Calculated properties

DFT-r2SCAN gives tetragonal LaNbSi (space group P4/nmm) an average volume per atom of 23.4 Å³/atom.